DFT results

Crystal	Case	Method	Remark	Most stable charge state over the full E<sub>F</sub> range of the a-InGaZnO<sub>4</sub> bandgap [e]
V_O defect in the interface region of a-SiO<sub>2</sub> on a-InGaZnO<sub>4</sub>	0.8 angstroms inside the InGaZnO<sub>4</sub> (amorphous) from interface 1	hybrid DFT (HSE06)	one site in one model; shallow levels aren't counted; a lower structure may be missing	2
an O vacancy with added 2 F near the interface of amorphous Al2O3 on amorphous InGaZnO4	5.1 Å into the amorphous Al2O3 from interface 1	DFT (r2SCAN)	one site in one model; shallow levels aren't counted	0.00